First-principles data

| formula | system | functional | remark | ΔGr at 700 K and 1 bar [kJ/mol] |
|---|---|---|---|---|
| gas-phase reaction Cu(nacnac)(CNMe) → Cu(nacnac) + CNMe | CNMe: methyl isocyanide, nacnac: N,N'-dimethyl-2,4-pentanediiminato | ωB97M-V//PBE0-D3(BJ) | this method missed its lab check | 26 |